Q: What does r2SCAN on HSE06 geometries give for the In–Cu complex (In_Hf–Cu_i) in monoclinic hafnium oxide (charge +1, spin 1/2, about C1 symmetry, nucleus: Cu with 4 O at 1.90 to 1.93 Å, 1 In at 2.51 Å and 1 Hf at 2.58 Å, part of the defect and with the most spin)?
A: The N↑ − N↓ in the atom's Voronoi cell is 0.578 electrons.

Q: What does DD-PBE0 on HSE06 geometries give for the P–Ti complex (PSi–TiSi) in 4H-silicon carbide (4H polytype, charge 0, spin 1/2, on the quasi-cubic site of Si and the quasi-cubic site of Si, about C1 symmetry, nucleus: Si with 4 C at 1.85 to 1.91 Å, 3.17 Å from the atom with the most spin)?
A: The N↑ − N↓ in the atom's Voronoi cell is 0.013 electrons.